Simulation summary

- bare Cu(100) surface, ordered monolayer of the thiol C10H5F17S (R-SH → RS* + ½ H2, R = 1H,1H,2H,2H-perfluorodecyl), 2.63 molecules per nm², 1 per cell: rev-vdW-DF2 (remark: this kind of calculation missed its lab check; without the metal adatoms that real thiolates bind; such changes were mostly too negative) change in work function on coating -0.94 eV
- bare Mo(110) surface, ordered monolayer of the sulfonic acid C12H26O3S (R-SO3H → RSO3* + ½ H2, R = dodecyl), 4.77 molecules per nm², 1 per cell: optB88-vdW on rev-vdW-DF2 geometries (remark: this kind of calculation missed its lab check; such changes were mostly too negative; noisy by about 0.05 eV) change in work function on coating -3.06 eV
- hydroxylated α-Al2O3(0001), with 15.3 bridging OH per nm², ordered monolayer of the silanetriol C4H12O3Si (O-H* + R-Si(OH)3 → O-Si(OH)2R* + H2O, R = butyl), 3.41 molecules per nm², 2 per cell: r2SCAN+rVV10 on rev-vdW-DF2 geometries (remark: this kind of calculation missed its lab check; such changes were mostly too negative; the silanes aren't cross-linked) change in work function on coating (the step in the vacuum level, with no band bending) 1.67 eV
- pristine m-HfO2(-111), ordered monolayer of the phosphonic acid C8H19O3P (R-PO(OH)2 → RPO3H* + H*, R = octyl, H* on a surface anion), 4.58 molecules per nm², 2 per cell: rev-vdW-DF2 (remark: this kind of calculation missed its lab check; such changes were mostly too negative; a proton has passed between the heads, so the equation gives their average form) change in work function on coating (the step in the vacuum level, with no band bending) -1.41 eV
- bare W(110) surface, ordered monolayer of the alcohol C8H18O (R-OH → RO* + ½ H2, R = octyl), 4.04 molecules per nm², 2 per cell: BEEF-vdW on rev-vdW-DF2 geometries (remark: this kind of calculation missed its lab check; such changes were mostly too negative) change in work function on coating -2.16 eV
- bare Au(111) surface, ordered monolayer of the thiol C12H10S (R-SH → RS* + ½ H2, R = biphenyl-4-yl), 3.92 molecules per nm², 2 per cell: BEEF-vdW on rev-vdW-DF2 geometries (remark: this kind of calculation missed its lab check; without the metal adatoms that real thiolates bind; such changes were mostly too negative; without the herringbone reconstruction) change in work function on coating -1.14 eV
- bare Ru(0001), ordered monolayer of the thiol C11H22S (R-SH → RS* + ½ H2, R = undec-10-enyl), 3.97 molecules per nm², 1 per cell: r2SCAN+rVV10 on rev-vdW-DF2 geometries (remark: this kind of calculation missed its lab check; such changes were mostly too negative) change in work function on coating -2.03 eV
- bare monoclinic WO3(001), ordered monolayer of the alcohol C18H38O (R-OH → RO* + H*, R = octadecyl, H* on a surface anion), 3.69 molecules per nm², 2 per cell: r2SCAN+rVV10 on rev-vdW-DF2 geometries (remark: this kind of calculation missed its lab check; such changes were mostly too negative; protons moved, so the layer isn't quite the equation's product) change in work function on coating (the step in the vacuum level, with no band bending) -1.81 eV
- α-quartz SiO2(0001) with a surface concentration of geminal silanols of 9.7 × 10¹⁴ cm⁻², ordered monolayer of the silanetriol C10H7F17O3Si (O-H* + R-Si(OH)3 → O-Si(OH)2R* + H2O, R = 1H,1H,2H,2H-perfluorodecyl), 3.25 molecules per nm², 2 per cell: r2SCAN+rVV10 on rev-vdW-DF2 geometries (remark: this kind of calculation missed its lab check; such changes were mostly too negative; the silanes aren't cross-linked) change in work function on coating (the step in the vacuum level, with no band bending) 1.41 eV
- pristine (111) face of Cu2O, ordered monolayer of the carboxylic acid C7H5F9O2 (R-COOH → RCOO* + H*, R = 1H,1H,2H,2H-perfluorohexyl, H* on a surface anion), 2.15 molecules per nm², 2 per cell: r2SCAN+rVV10 on rev-vdW-DF2 geometries (remark: this kind of calculation missed its lab check; such changes were mostly too negative; a non-stoichiometric surface may be more stable; protons moved, so the layer isn't quite the equation's product; includes a rearrangement of the surface) change in work function on coating (the step in the vacuum level, with no band bending) -0.46 eV
- bare Co(0001) surface, ordered monolayer of the alkyne C14H26 (R-C≡CH → RCC* + ½ H2, R = dodecyl), 5.44 molecules per nm², 2 per cell: r2SCAN+rVV10 on rev-vdW-DF2 geometries (remark: this kind of calculation missed its lab check; such changes were mostly too negative) change in work function on coating -1.49 eV
- bare TiN(100), ordered monolayer of the alkyne C10H18 (R-C≡CH → RCC* + ½ H2, R = octyl), 3.74 molecules per nm², 1 per cell: optB88-vdW on rev-vdW-DF2 geometries (remark: this kind of calculation missed its lab check; such changes were mostly too negative; noisy by about 0.05 eV) change in work function on coating 0.75 eV